formula  case  method  remark  passivation reaction energy (negative if exothermic) exchanging atoms with orthorhombic S8 and grey As (Fermi level at mid-gap of In0.5Ga0.5As) [eV]
As dangling bond (backed by one Al, one Ga and one In) with S in place of the As near the interface of Al2O3 on As-terminated In0.5Ga0.5As(001)  1.1 Å deep in In₀.₅Ga₀.₅As, interface 1, top As-terminated In₀.₅Ga₀.₅As(001)/Al₂O₃ interface  r2SCAN meta-GGA  one site in one model; not checked against measurements  -1.35